Calculated properties

single Au adatom at a triangular-microfacet step edge (B step) on the (0001) face of Re by transition-state theory on r²SCAN+rVV10 (remark: this method missed its lab check on barriers) => intralayer hop rate per path on the terrace, 25 °C 9.4e+08 s⁻¹, intralayer hop rate per path on the terrace, 100 °C 4e+09 s⁻¹, intralayer hop rate per path on the terrace, 250 °C 2.1e+10 s⁻¹, intralayer hop rate per path on the terrace, 400 °C 5.4e+10 s⁻¹